formula; case; functional; remark; result
thermal ALD of Ni2Al3 on Al-terminated Ni2Al3(10-11) from Ni(iPr-dad)2, then Al(CH3)2Cl, then H2; doses: 10 Pa for 2 s then 100 Pa for 10 s then 100 Pa for 10 s, with 5 s purges, iPr-dad: 1,4-diisopropyl-1,4-diazabutadiene; a mean-field microkinetic model on rev-vdW-DF2 (worse than guessing on published processes); "this model missed its lab check; the precursor already loosens a ligand as it lands; the model has no sink for the precursor's carbon, so any that stays limits growth; saturation is unsure, as dense layers rebuild the surface; no growth of Ni2Al3, with solid AlN favoured; that may be false, as this functional puts deposition too far uphill"; "net growth per cycle of aluminum at a deposition temperature of 100 °C 0.00 atoms/nm²; net growth per cycle of nickel at a deposition temperature of 100 °C 0.00 atoms/nm²"
thermal ALD of CuAl on Al/Cu-terminated η2-CuAl(001) (axes b < c < a) from Cu(P(CH3)3)Cp, then AlH3(N(CH3)3); doses: 10 Pa for 2 s then 100 Pa for 10 s, with 5 s purges; a mean-field microkinetic model on rev-vdW-DF2 (worse than guessing on published processes); "this model missed its lab check; the precursor already loosens a ligand as it lands; the model has no sink for the precursor's carbon, so any that stays limits growth; the cycles deposit an excess of the co-reactant's metal, off the film's composition; the amount may depend on the film's assumed reach; the co-reactant alone keeps depositing its own metal"; "net growth per cycle of aluminum at a deposition temperature of 100 °C 670 atoms/nm²; net growth per cycle of copper at a deposition temperature of 100 °C 21 atoms/nm²; net growth per cycle of aluminum at a deposition temperature of 300 °C 1e+07 atoms/nm²; net growth per cycle of copper at a deposition temperature of 300 °C 30 atoms/nm²"
thermal ALD of NiAl on Al-terminated NiAl(100) from Ni(EtCp)2, then AlH3(N(CH3)3); doses: 10 Pa for 2 s then 100 Pa for 10 s, with 5 s purges; a mean-field microkinetic model on rev-vdW-DF2 (worse than guessing on published processes); "this model missed its lab check; the model has no sink for the precursor's carbon, so any that stays limits growth; by-products leave only because the model's crowding weakens their binding; the cycles deposit an excess of the co-reactant's metal; the co-reactant alone keeps depositing its own metal"; "net growth per cycle of aluminum at a deposition temperature of 100 °C 640 atoms/nm²; net growth per cycle of nickel at a deposition temperature of 100 °C 0.00 atoms/nm²"
thermal ALD of RuAl on Al/Ru-terminated RuAl(110) from Ru(C6H6)(chd), then Al(CH3CH(CH2)CH3)3; doses: 10 Pa for 2 s then 100 Pa for 10 s, with 5 s purges, chd: 1,3-cyclohexadiene; a mean-field microkinetic model on RPBE//rev-vdW-DF2 (worse than guessing on published processes); "this model missed its lab check; the model has no sink for the precursor's carbon, so any that stays limits growth; no growth of RuAl, with solid C favoured; that may be false, as this functional puts deposition too far uphill"; "net growth per cycle of aluminum at a deposition temperature of 300 °C 0.0081 atoms/nm²; net growth per cycle of ruthenium at a deposition temperature of 300 °C 0.00 atoms/nm²; net growth per cycle of aluminum at a deposition temperature of 400 °C 0.022 atoms/nm²; net growth per cycle of ruthenium at a deposition temperature of 400 °C 0.00 atoms/nm²"
thermal ALD of CuAl2 on Al/Cu-terminated θ-CuAl2(101) from [CuCl]3, then AlCl3, then H2; doses: 10 Pa for 2 s then 100 Pa for 10 s then 100 Pa for 10 s, with 5 s purges; a mean-field microkinetic model on optB88-vdW//rev-vdW-DF2 (worse than guessing on published processes); "this model missed its lab check; growth may be false or begin too cold, as the functionals may put it too far downhill; growth from the precursor alone may be false; saturation is unsure, as dense layers rebuild the surface; self-limited growth, off the film's composition"; "net growth per cycle of aluminum at a deposition temperature of 300 °C 0.00 atoms/nm²; net growth per cycle of copper at a deposition temperature of 300 °C 1.4 atoms/nm²; net growth per cycle of aluminum at a deposition temperature of 400 °C 0.00 atoms/nm²; net growth per cycle of copper at a deposition temperature of 400 °C 5.8 atoms/nm²"